Simulation summary

We ran RPBE ΔSCF on r2SCAN+rVV10 geometries on a C atom (bonded to 3 H and C; one of 2 alike) of intact adsorbed acetylacetone (enol) on pristine Pd(111) (coverage 0.95 per nm²) (remark: not checked against measurements) and found that its core-level C 1s binding-energy shift (relative to C bonded to 3 H and C in gaseous Hacac, a mean over 2 such atoms, after adding the adsorbate-free surface's work function) is -1.57 eV.
When Bi on C's site in TaC (Fm-3m) (rich limits set by the pure elements or spontaneous vacancies, ignoring other compounds) is calculated with PBEsol on r2SCAN geometries (remark: not checked against measurements; may not be converged with the cell's size), the solution energy of Bi under Ta-rich conditions, relative to bulk Bi is 9.76 eV and the solution energy of Bi under C-rich conditions, relative to bulk Bi is 10.18 eV.
We ran DFT-r2SCAN on the 12 O atoms (those within 4 Å of the defect) at interstitial H (charge -1; as H on metal; nearest metals Zn at 1.9 Å, In at 1.9 Å, In at 2.1 Å, In at 3.1 Å and In at 3.2 Å) in amorphous indium gallium zinc oxide with an atomic ratio of In:Ga:Zn = 3:1:1 (remark: not checked against measurements; a learned potential made the glass; usually not the lowest form at this charge; includes a lasting rearrangement of the glass; without the cell's charged background, about 0.2 eV higher per unit of positive charge) and found that its average initial-state O 1s core-level binding energy shift relative to the same atoms in the defect-free structure is -0.02 eV.
When the gas-phase ligand exchange NbH3Cp2 + AlCl3 → NbH3CpCl + AlCpCl2 is calculated with r2SCAN-D4//ωB97X-D3(BJ) (remark: not checked against measurements), the enthalpy change at 298 K from the separated reactants to the singlet activated complex of step 2 of 2 is 46.5 kJ/mol.
We ran RPBE on rescaled r2SCAN geometries on the V_Ti–C complex in TiRu (Pm$\bar{3}$m) (remark: not checked against measurements) and found that its log₁₀(N$_{vac}$/N$_{host}$) for a trapped C fraction of 0.5 at T = 100 °C is -3.4, its log₁₀(N$_{vac}$/N$_{host}$) for a trapped C fraction of 0.5 at T = 400 °C is -2.3 and its log₁₀(N$_{vac}$/N$_{host}$) for a trapped C fraction of 0.5 at T = 800 °C is -1.9.
We ran DFT-r2SCAN on an O atom (bonded to 1 In and 2 Ga at 1.82 to 2.17 Å) in amorphous ternary oxide containing indium and gallium in a mole ratio of 1 to 2 (defect-free, quenched sample 8) (remark: such values missed their lab check; a learned potential made the glass) and found that its ¹⁷O quadrupolar coupling constant C_Q is 6.13 MHz and its EFG asymmetry parameter η is 0.03.
When a polar o-phase (Pca21) HfO$_{2}$ (111) film with 2 layers of metal ions and vacuum on both sides (polar axis c, with 4 × (O replaced by 2 F) on each face per 45 Å² cell) is calculated with r2SCAN+rVV10 (remark: not checked against measurements), the bulk energy of the parent phase with respect to monoclinic P21/c bulk is 44.8 meV per cation.
When the aqueous oxidation of the Ge-Ge bond of Ge(GeH3)3-GeH3 (a cluster model of germanium) by H2O2 with HCl (3 further explicit waters, etchant at 1 mol/L, its parts already together, one-step oxidation) is calculated with ωB97M-V/C-PCM//B3LYP-D4 (remark: this method missed its lab check; probably too high, as this functional overestimates saddles with a long O-O bond), the ΔG‡ relative to separated reactants for 2 Ge-O bonds forming, Ge-Ge bond breaking and O-O bond breaking, 25 °C is 153.5 kJ/mol.
When the gas-phase protolysis Al(CH3CH(CH3)O)(CH3)2 + CH3OH → Al(CH3CH(CH3)O)(CH3O)(CH3) + CH4 is calculated with transition-state theory with Eckart tunneling on CCSD(T)//ωB97X-D3(BJ) (remark: the same calculation in ωB97M-V missed its lab check on rates; overstated, as the saddle lies below the reactants), the log₁₀[k$_{∞}$(100 °C)/(cm³ molec⁻¹ s⁻¹)] is -14.2, the log₁₀[k$_{∞}$(200 °C)/(cm³ molec⁻¹ s⁻¹)] is -14.4, the log₁₀[k$_{∞}$(300 °C)/(cm³ molec⁻¹ s⁻¹)] is -14.5 and the log₁₀[k$_{∞}$(400 °C)/(cm³ molec⁻¹ s⁻¹)] is -14.6.
When a Ga atom (bonded to 5 O; 3.26 Å from the defect) at interstitial H (charge -1; as a hydroxyl; nearest metals Ga at 2.5 Å, In at 2.7 Å, Ga at 2.7 Å, Ga at 2.9 Å and Ga at 2.9 Å) in amorphous ternary oxide containing indium and gallium in a mole ratio of 1 to 5 is calculated with DFT-r2SCAN (remark: such values missed their lab check; a learned potential made the glass; metals trap two of the electrons, and in HSE06 such forms are almost never as stable as charge +1), the quadrupole interaction constant C_Q of the ⁷¹Ga nucleus is 8.8 MHz and the EFG asymmetry parameter η is 0.74.
We ran RPBE//rev-vdW-DF2 on the reaction Al(CH3)2Cl* → Al(CH3)Cl* + CH3* on Al-terminated θ-CuAl2(001) precovered with 2.2 dmap per nm² (1.83 nm² cell, dmap: 1-dimethylamino-2-propoxide) (remark: the surface itself rearranges; the layer rearranges into a higher form than its reference, and a lower one may exist; getting through the layer probably has a higher barrier; it binds differently on the clean surface; the clean surface's cell may differ in width) and found that its transition-state energy relative to that on the clean surface, both referenced to the gas phase is 0.55 eV.
When SiH2Cl adsorbed on Si-terminated NbSi2(10-12) precovered with 9.1 Cl per nm² (1.53 nm² cell) is calculated with rev-vdW-DF2 (remark: this method missed its lab check on clean surfaces; the surface itself rearranges; the layer rearranges into a higher form than its reference, and a lower one may exist; an adsorbed state may be short-lived; the layer has a lower arrangement that the search missed; the search may have missed a lower arrangement of the layer; may include a further rebuilding of the surface), the ΔE$_{form}$ with SiH$_{4}$, HCl and H$_{2}$ gases as the energy reference is -0.77 eV and the change in adsorbate binding energy from the clean surface (positive = weakened, negative = strengthened) is 1.01 eV.
When O at a vacancy of Nb near Nb on Al's site in triniobium aluminide (Pm$\bar{3}$n) is calculated with DFT-r2SCAN (remark: the lattice has imaginary phonons in one or more functionals; may depend on the cell's size), the distance of the O defect from the nearest ideal Nb lattice position is 1.58 angstrom.
When the reaction Zn-O + HF → Zn-F + H-O of one molecule with one Zn-O bond in amorphous Zn$_{2}$SiO$_{4}$ network (at one 2.03 Å bond picked for a low product, with the attacked Zn bonded to 4 O, and the leaving O to 1 Si and 2 Zn at angles of 91° and 139° to the bond) is calculated with rev-vdW-DF2 on r2SCAN+rVV10 geometries (remark: the same calculation in r2SCAN+rVV10 missed its lab check on reaction energies; a learned potential made the glass; other bonds change too; the search is unsure in glasses with a metal; the molecule splits at another bond first; the attacked bond doesn't fully break), the product-state energy with the free molecule plus empty glass as the zero of energy (negative = more stable) is -1.45 eV.
We ran DFT-r2SCAN on a Ga atom (bonded to 5 O; 2.24 Å from the defect) at an O vacancy (charge +2; the missing O was bonded to 3 Ga; nearest metals Ga at 1.6 Å, Ga at 2.1 Å, Ga at 2.2 Å, Ga at 3.1 Å and Ga at 3.3 Å) in amorphous Ga2O3 (remark: such values missed their lab check; a learned potential made the glass; includes a lasting rearrangement of the glass) and found that its quadrupole interaction constant C_Q of the ⁷¹Ga nucleus is 13.8 MHz and its EFG asymmetry parameter η is 0.75.
When P on C's site next to Ti on Si's site in 4H-SiC (P63mc) (4H polytype, charge 0, spin 1/2, on the quasi-cubic site of C and the quasi-cubic site of Si, about Cs symmetry, nucleus: Ti with 4 C at 1.97 to 2.40 Å, 1 P at 2.36 Å and 1 Si at 2.63 Å, part of the defect and with the most spin) is calculated with DFT-HSE06 (remark: transition-metal guests' couplings missed their lab check; not fully relaxed; much of the isotropic part may be the PAW potential's error; the orbital term is left out, and may be large), the ⁴⁷Ti principal hyperfine coupling constant (smallest in magnitude) is 17.8 MHz, the ⁴⁷Ti hyperfine matrix eigenvalue with the second-largest absolute value is 18.0 MHz, the ⁴⁷Ti hyperfine matrix eigenvalue with the largest absolute value is 52.0 MHz and the core contribution to A$_{iso}$(⁴⁷Ti) is 40.6 MHz.
When the first transition state in the aqueous cleavage of the Si-N bond of Si(OPO(OH)2)(OH)2-NHSiH3 (a cluster model of nitride in phosphoric acid) by H3PO4 with H3O⁺ (3 further explicit waters, etchant at 1 mol/L, its parts already together, associative path; at this point: Si-O forms and H transfer) is calculated with ωB97M-V/SMD//B3LYP-D4, the Wiberg index of the scissile Si–N bond to the leaving group is 0.53, the q$_{IAO}$(central Si) is 1.90 e, the partial charge on the leaving nitrogen from intrinsic atomic orbital analysis is -0.94 e and the Wiberg bond index of the forming Si–O bond is 0.14.
We ran DFT-HSE06 on an O vacancy with added 2 F near the interface of SiO2 on the polar faces of 4H-SiC (0.7 Å into the amorphous SiO2 from interface 2, the C face, (000-1), of 4H-SiC against SiO2) (remark: one site in one model; not checked against measurements) and found that its E$_{b}$ relative to 2 free F atoms (positive if bound), at fixed charge q = 0 is 8.45 eV, its binding energy (positive if bound) relative to 2 free F atoms (Fermi level at the VBM of 4H-SiC) is 8.45 eV and its binding energy (positive if bound) relative to 2 free F atoms (Fermi level at mid-gap of 4H-SiC) is 8.45 eV.
When an O vacancy holding one H (charge 0; with one electron trapped on metals) in amorphous indium gallium zinc oxide with an atomic ratio of In:Ga:Zn = 3:2:1 is calculated with DFT-r2SCAN (remark: not checked against measurements; a learned potential made the glass; such forms are almost never the stable ones; most sites may ionize in a larger cell; some sites have a separate and much higher structure than the next lower charge's), the total In, Ga and H hyperfine broadening of the ESR signal (1σ), average of 14 sites is 233.9 mT, the second-moment width √M$_{2}$ of the whole EPR spectrum from In, Ga and H hyperfine couplings (lowest of 14 sites) is 64.7 mT, the largest overall EPR linewidth (standard deviation) from In, Ga and H hyperfine interactions across 14 sites is 525.6 mT and the SD (1σ) of the rms width of the whole EPR hyperfine pattern (In, Ga and H nuclei, 14 sites) is 151.7 mT.
We ran DFT-r2SCAN on a Zn atom (bonded to 4 O; 2.15 Å from the defect) at an O vacancy with one H 3.1 Å away (charge -1; as H on metal; the missing O was bonded to 1 Ga and 2 Zn; the metals nearest to the vacant site are Zn at 1.6 Å, Ga at 1.6 Å, Zn at 2.2 Å, Zn at 2.6 Å and In at 3.3 Å) in amorphous indium gallium zinc oxide with an atomic ratio of In:Ga:Zn = 2:1:1 (remark: such values missed their lab check; a learned potential made the glass; the structure isn't a minimum in HSE06; it may ionize in a larger cell; metals trap two of the electrons, and in HSE06 such forms are almost never as stable as charge +1) and found that its ⁶⁷Zn NQCC (C_Q) is -27.5 MHz and its EFG asymmetry parameter η is 0.46.
When a wurtzite AlN(0001) thin-film capacitor with its top and bottom Ag(001) electrodes shorted together (8 cation planes thick, fcc Ag strained to fit the film, abrupt single-domain model) is calculated with r2SCAN+rVV10 (remark: not checked against measurements; the electrode is strained by up to 7.0%; an electrode reconstructed), the zero-field P$_{z}$ of the mid-film structure (layered hexagonal reference) is 130.8 μC cm⁻², the dielectric displacement at the film centre is 127.2 μC cm⁻² and the out-of-plane strain at the film centre with respect to bulk constrained to the same in-plane lattice is -0.4 %.
We ran r2SCAN ΔSCF on r2SCAN+rVV10 geometries on a surface Al atom (bonded to 5 O, and to N of the adsorbate; 0.2 Å below the adsorbate-free surface's top heavy atom) beside intact adsorbed aniline on bare α-Al2O3(1-102) (coverage 0.82 per nm²) and found that its Al 2p3/2 CLS relative to the substrate component is -0.02 eV, its initial-state contribution to the Al 2p3/2 core-level shift relative to the substrate peak is -0.09 eV and its Al 2p3/2 XPS shift due to final-state effects, measured from the substrate's own peak is 0.07 eV.
We ran transition-state theory on r2SCAN+rVV10 on the reaction Si-C + CH3OH → Si-OCH3 + H-C of one molecule with one Si-C bond in amorphous SiBCN with 8% H (modelled as Si28B24N54C8H10) (at one 1.9 Å bond picked as typical, with the attacked Si bonded to 2 N and 2 C, and the leaving C to 2 B and 2 Si at angles of 95°, 115° and 130° to the bond) (remark: not checked against measurements; the glass is a bond-switching model; other bonds change too; this glass's gap and easiest reactions may be those of defects; may be several orders of magnitude too high; the attacked bond doesn't fully break; no tunnelling or back reaction) and found that its log₁₀ k$_{eff}$ (effective rate per bond in s⁻¹, equilibrium with 1 bar gas, 25 °C) is -51.7.
We ran optB88-vdW//rev-vdW-DF2 on cyclopentadienyl on the Rh(100) surface (1.82 nm² cell) (remark: not checked against measurements; at best metastable in rev-vdW-DF2; a forced packing, past saturation) and found that its mean formation energy per adsorbate at 4.4 per nm², against CH$_{4}$(g) and H$_{2}$(g) is 4.65 eV.